Simulation summary

Task: estimate the B1WC result for ordered La<sub>3</sub>MnIn<sub>0.5</sub>Ga<sub>0.5</sub>S<sub>7</sub> in P3, #143 (remark: not the ground state; doubtful: it includes the strain energy of another functional's geometry).
Answer: E<sub>mix</sub> (ref. La<sub>3</sub>MnGaS<sub>7</sub> and La<sub>3</sub>MnInS<sub>7</sub>, both P63) 1.354 meV/atom